Simulation summary

| Compound | Space group | System | Method | Remark | Result |
|---|---|---|---|---|---|
| polar orthorhombic (Pca21) ZrO2 | - | (001) film at -2% biaxial strain, uniform polarization reversal with the polar and spacer layers swapping roles | LDA | not checked against measurements | switching barrier 38.8 meV per formula unit; spontaneous polarization (half the charge switched along c) 62.0 μC/cm² |
| stepped Si(001)-(2×1) with rebonded SB steps, H-terminated except at the reaction site | - | reaction P(SiH3)3(g) → P(SiH3)2* + SiH3* (dissociative adsorption) at two neighbouring rebonded atoms at a step's foot (bare Si and bare Si), surface supercell of 4.73 nm² | r2SCAN+rVV10 | - | P-Si distance at the transition state (a bond that the reaction forms) 2.30 Å; Si-Si distance at the transition state (a bond that the reaction forms) 2.82 Å; P-Si distance at the transition state (a bond that the reaction breaks) 2.35 Å; lower bound on the transition state's imaginary frequency 51 cm-1 |
| wurtzite-type Al<sub>0.75</sub>Sc<sub>0.25</sub>N containing O at 6.25% of anion sites and charge-balancing cation vacancies at 2.08% of cation sites | - | (0001)-oriented film at +2% biaxial strain, single Al<sub>35</sub>Sc<sub>12</sub>N<sub>45</sub>O<sub>3</sub> special quasirandom structure, monodomain | PBEsol | the same calculation in r2SCAN+rVV10 missed its lab check | piezoelectric constant d33,f of a clamped film (along its normal) 15.48 pm/V |
| 3-atom Au cluster on clean beta-phase Si<sub>3</sub>N<sub>4</sub>(0001) | - | energetically preferred flat adsorption geometry | r2SCAN+rVV10 | the surface is metastable, as it has a lower form; the flat form isn't level | shortest Au-Au distance within the cluster 2.67 Å; shortest distance to a surface N atom 2.11 Å; net Bader charge on the cluster -0.67 e; net Hirshfeld spin moment on the cluster 0.5 μB; adhesion energy against the free cluster frozen in this shape (positive if bound) 6.65 eV |
| diamond (C) | - | N interstitial, ground-state configuration in each charge state | HSE06 | - | lowest principal value of the elastic dipole (positive if it expands the crystal) (charge +1, Fermi level at the valence band top) 8.3 eV; middle principal value of the elastic dipole (positive if it expands the crystal) (charge +1, Fermi level at the valence band top) 20.5 eV; highest principal value of the elastic dipole (positive if it expands the crystal) (charge +1, Fermi level at the valence band top) 56.0 eV |
| Cu2ZnGeTe4 | I-42m | r2SCAN structure | r2SCAN with spin–orbit coupling | without dispersion, so weakly bound layers or chains may lie too far apart; its Fermi surface is small, so slight doping could change this greatly; it has a gap, or nearly one, in some functional, so may be no metal | product ρλ of resistivity and mean free path (constant mean free path, along a) 330 ×10⁻¹⁶ Ω m²; product ρλ of resistivity and mean free path (constant mean free path, along c) 364 ×10⁻¹⁶ Ω m²; product ρλ of resistivity and mean free path (constant mean free path, from the conductivity's mean over directions) 341 ×10⁻¹⁶ Ω m² |
| amorphous In-Ga-Zn-O (In:Ga:Zn = 1:3:2) | - | Zn atom (bonded to 4 O and 1 H; to 4 O without the defect; 1.82 Å from the defect) at an O vacancy holding two H (charge +2; as one H on metal and a hydroxyl; the missing O was bonded to 2 Ga and 1 Zn; nearest metals Ga at 1.7 Å, Zn at 1.9 Å, Ga at 2.5 Å, Ga at 3.1 Å and In at 3.5 Å) | HSE06 on r2SCAN geometries | such values missed their lab check; a learned potential made the glass | quadrupole coupling C_Q of ⁶⁷Zn 14.1 MHz |
| MeCHO adsorbed on bare Cu(111) | - | undissociated, 1.14 molecules/nm² | vdW-DF2 | the same calculation in r2SCAN+rVV10 missed its lab check | adsorption energy (negative if bound) -0.29 eV |
| orthorhombic Lu<sub>2</sub>Ni<sub>3</sub>Si<sub>5</sub> (lutetium nickel silicide) | Ibam | r²SCAN geometry, c < a < b setting | HSE06 + Boltzmann transport with a constant mean free path | the same calculation in r2SCAN missed its lab check | apparent carrier density from the size of the mean Hall coefficient at 295 K 0.721 ×10²² cm⁻³; Hall mobility at 295 K per nm of mean free path 3.77 cm²/(V s) |
| GaAs | F-43m | ordered alloy with Ge on 1 of 8 Ga sites, neutral Ga7GeAs8 cell of symmetry F-43m, in tension along [111], other stresses relaxed | HSE06 on r2SCAN geometries | on a coarse k-mesh that may miss the band edges | band gap (from the highest filled to the lowest empty level, so zero if the guest adds carriers, at r2SCAN's highest stress) 0.00 eV |
| the aqueous conversion of [TiOCl2(OH)(H2O)2]⁻ (octahedral, singlet) to [TiOCl2(OH)]⁻ (tetrahedral, singlet) | - | balanced by liquid water | ωB97M-V/SMD//B3LYP-D4 with 12 explicit outer waters and a learned potential's vibrations | not checked against measurements; unsure by about 10 kJ/mol | standard Gibbs energy change at 25 °C 24.0 kJ/mol |
| gaseous 1-dimethylamino-2-propanol (Hdmap) | - | C atom (bonded to 2 H, N and C), isolated-molecule calculation | RPBE ΔSCF on r2SCAN+rVV10 geometries | - | core-level C 1s binding energy (from the vacuum level, calibrated to one measured line) 291.16 eV; core-level C 1s binding-energy shift (relative to C bonded to 4 H in gaseous CH4) 0.32 eV |
| Rh in place of one Si atom 4.4 Å below the Si-terminated C54-TiSi2(111) surface | - | axes a < b < c | BEEF-vdW on rescaled rev-vdW-DF2 geometries | the same calculation in rev-vdW-DF2 missed its lab check on pure metals; the clean surface is partly reconstructed | substitution energy (Rh taken from solid Rh, Si returned to solid Si) 0.53 eV |
| wurtzite GaN doped with 4.17% In on the cation sites | - | fully relaxed, single Ga<sub>46</sub>In<sub>2</sub>N<sub>48</sub> SQS, single domain | PBEsol | the same calculation in r2SCAN+rVV10 missed its lab check | piezoelectric constant d33 2.8 pm/V; piezoelectric constant d31 -1.5 pm/V; piezoelectric constant d15 -3.4 pm/V; piezoelectric constant d33,f of a clamped film (along c) 2.07 pm/V |
| oxygen vacancy (V_O) in a-Ga<sub>2</sub>O<sub>3</sub> | - | 180-atom supercell, sample 4, E<sub>F</sub> at the CBM, referenced to ½O<sub>2</sub> | r²SCAN | a learned potential made the glass; not checked against measurements; corrected for the glass's own relaxation; a lower path may be missing | lowest formation energy plus long-range migration barrier (charge +2) 4.78 eV |
| low-density a-InGaZnO<sub>4</sub> (ρ = 5.53 g/cm³) | - | O atom (bonded to 1 In and 3 Zn; 3.57 Å from the defect) at an O vacancy (charge +2; the missing O was bonded to 3 Ga and 1 Zn; nearest metals Ga at 2.1 Å, Zn at 2.3 Å, Ga at 2.4 Å, Ga at 2.4 Å and Ga at 3.1 Å) | HSE06 on r2SCAN geometries | such values missed their lab check; a learned potential made the glass | quadrupole coupling C_Q of ¹⁷O -2.21 MHz |
| C-decorated hcp Ru (10 -9 -1 7)/(5 -11 6 7) 22° asymmetric GB | - | lowest configuration found in the search, areal density 1.69 solute atoms/nm² | r2SCAN + Landauer transport | this method missed its lab check on pure metals' clean boundaries; the solute changed the boundary's structure | specific resistance added to the clean boundary's -0.019 fΩ m²; specific resistance 0.643 fΩ m²; mean electron reflection probability (incident from the (10 -9 -1 7) grain) 50.0 %; mean electron reflection probability (incident from the (5 -11 6 7) grain) 51.1 %; Landauer conductance per area 0.7861 ×10¹⁵ S/m² |
| cubic Mo | Im-3m | F–vacancy complex, nearest neighbors of F: 5 Mo | r2SCAN+rVV10 on rescaled r2SCAN geometries | not checked against measurements | binding energy of interstitial F to the vacancy (positive if they attract, without zero-point energy) 3.56 eV; binding energy of interstitial F to the vacancy (positive if they attract, with zero-point energy from r2SCAN) 3.60 eV |
| gold atom replacing tungsten in a free-standing 2H-WSe<sub>2</sub> monolayer | - | - | r2SCAN+rVV10 with spin–orbit coupling | such values missed their lab check | transition level above valence band (0/-1) 0.90 eV; transition level below conduction band (0/-1) 0.51 eV; transition level relative to the vacuum level (0/-1) -4.19 eV; transition level above valence band (-1/-2) 1.81 eV; transition level below conduction band (-1/-2) -0.40 eV; transition level relative to the vacuum level (-1/-2) -3.28 eV |
| amorphous In-Ga-Zn-O (In:Ga:Zn = 4:2:3) | - | In atom (bonded to 6 O; 3.51 Å from the defect) at an O vacancy holding one H (charge +1; as H on metal; the missing O was bonded to 1 In, 1 Ga and 2 Zn; nearest metals Zn at 1.8 Å, Zn at 2.1 Å, In at 2.5 Å, Ga at 2.9 Å and Zn at 3.4 Å) | LAK on r2SCAN geometries | such values missed their lab check, which had only other elements; a learned potential made the glass | quadrupole coupling C_Q of ¹¹⁵In 166 MHz |
| gas-phase reaction e + SbO<sub>2</sub>(OH) → OH⁺ + SbO<sub>2</sub> + 2e | - | - | CCSD(T)//ωB97X-D3(BJ) | not checked against measurements | thermochemical threshold energy at 0 K 15.96 eV |
| an adatom of P on free-standing monolayer phosphorene | - | - | r2SCAN+rVV10 with spin–orbit coupling | such values missed their lab check | transition level above valence band (+1/0) 0.23 eV; transition level below conduction band (+1/0) 0.80 eV; transition level relative to the vacuum level (+1/0) -4.96 eV; transition level above valence band (0/-1) 0.98 eV; transition level below conduction band (0/-1) 0.05 eV; transition level relative to the vacuum level (0/-1) -4.21 eV |
| solid Ga(C6H14NS)2Cl (C6H14NS has SMILES CN(C)CC(C)(C)[S-]) | - | molecular crystal, space group P212121, 4 formula units per primitive cell, hypothetical packing copied from the In analogue | rev-vdW-DF2 | - | mean Ga-Cl bond length 2.272 Å; mean Ga-S bond length 2.272 Å; mean Ga-N bond length 2.384 Å; shortest intermolecular H-H contact 2.17 Å; shortest intermolecular C-H contact 2.79 Å; shortest intermolecular Cl-H contact 2.91 Å |
| dual cation-doped m-HfO<sub>2</sub> (P21/c) with Gd on 6.25% and Si on 3.12% of cation sites and charge-compensating vacancies on 1.56% of O sites | - | no applied stress, one SQS realization with cell contents Hf<sub>29</sub>Gd<sub>2</sub>SiO<sub>63</sub> | PBEsol | not checked against measurements | energy relative to the polar Pca21 phase -45.6 meV per formula unit |
| sinoite (Si<sub>2</sub>N<sub>2</sub>O) | - | O monovacancy adjacent to an O monovacancy, charge +1, spin 1/2, about Cs symmetry, nucleus: O with 2 Si at 1.63 to 1.64 Å, 3.68 Å from the atom with the most spin, mean of 2 alike | r2SCAN on HSE06 geometries | this charge is never the stable one | quadrupole coupling eQVzz/h of ¹⁷O -5.49 MHz; net spin on the atom (in its Voronoi cell) 0.003 electrons |
| a single Mo adatom on bare NiAl(110) | - | - | r2SCAN+rVV10 | this method missed its lab check on metal adatoms; functionals disagree on its spin | adsorption energy from the free atom (negative if bound) -2.831 eV |
| Ti-alloyed polar Pca2₁ ZrO<sub>2</sub> with Ti on 6.25% of cation sites | - | (001) thin film under -1% epitaxial strain, equal biaxial, one Zr<sub>30</sub>Ti<sub>2</sub>O<sub>64</sub> SQS supercell, single-domain, Cartesian 1 along the longest lattice vector of the polar cell, 3 along +P with fluorite as the zero of polarization | r2SCAN+rVV10 | not checked against measurements | elastic constant C44 87 GPa; elastic constant C55 90 GPa; elastic constant C66 133 GPa |
| gas-phase reaction Ir(CO)3 → Ir(CO)2 + CO | - | - | a collision-limit estimate on PBE0-D3(BJ) | not checked against measurements; spin-orbit coupling is treated only roughly | log10 of an upper bound on the high-pressure rate constant in s⁻¹ (200 °C) -0.6; log10 of an upper bound on the high-pressure rate constant in s⁻¹ (300 °C) 2.4; log10 of an upper bound on the high-pressure rate constant in s⁻¹ (400 °C) 4.5 |
| gas-phase reaction Fe(MeCp)2 → Fe(MeCp) + MeCp | - | - | PBE0-D3(BJ) | not checked against measurements; a ground state's spin is unsure | bond dissociation enthalpy at 298 K 381.0 kJ/mol; reaction entropy at 298 K and 1 bar 249 J/(mol K) |
| gas-phase electron-impact dissociative ionization e + CBr<sub>2</sub>I<sub>2</sub> → CBrI<sub>2</sub>⁺ + Br + 2e | - | - | PBE0-D3(BJ)//ωB97X-D3(BJ) | - | thermochemical threshold energy at 0 K 9.70 eV |
| RP-type layered perovskite Sr<sub>3</sub>Ti<sub>2</sub>O<sub>7</sub> | - | (001) film clamped to the lattice of SrRuO3, space group I4/mmm, the ideal Ruddlesden-Popper cell's axes a ≤ b, single domain at 0 K and fixed strain | r2SCAN+rVV10 with PBEsol's Born charges and ε∞ | this method missed its lab check | permittivity between fields of ±1 MV/cm (normal to the film) 26.8; polarization induced by 1 MV/cm (normal to the film) 2.29 μC/cm²; energy density stored at 1 MV/cm (normal to the film) 1.14 J/cm³ |
| trigonal SiO<sub>2</sub> | P3<sub>1</sub>21 | alpha-quartz form, [2-1-13] tensile test, cell otherwise relaxed | RPBE | the same calculation in r2SCAN missed its lab check; the indices depend on the axes' setting, which may be turned 180° about c from the usual one; the crystal gives way abruptly | ideal tensile strength (first peak of the true stress) 42.7 GPa |